First-principles data

[DFT-LDA] In5Sb3Se3 (Pmm2, no. 25): formation energy = -0.2 eV per atom
[HSE] W5TiN6 (P-6m2, no. 187): formation energy = -0.4 eV per atom
[HSE] In3AlSb4 (Pm, no. 6): formation energy = -0.2 eV per atom
[r²SCAN] LaSeO3Cl (P2_1/m, no. 11): formation energy = -2.2 eV per atom
[r²SCAN] SrSiF (R-3m, no. 166): formation energy = -2.3 eV per atom
[GGA-PBEsol] GaAlTe2 (Pnma, no. 62): formation energy = -0.3 eV per atom
[r²SCAN] MgPd3Ni2 (P-3m1): formation energy = -0.2 eV per atom
[MACE-MPA-0 (machine-learned potential)] SrZnSbH (P3m1): formation energy = -0.6 eV per atom